Ti2HgBC [R-3m], spin-restricted; r2SCAN meta-GGA; formation energy: -0.82 eV per atom
Pb2ThHfS6 [P21/c]; r²SCANh; formation energy: -1.47 eV per atom
CsZr8W60Bi8 [Cmmm]; r²SCAN+rVV10; formation energy: -0.04 eV per atom
MgAg3 [I4/mmm]; r2SCAN meta-GGA; formation energy: -0.13 eV per atom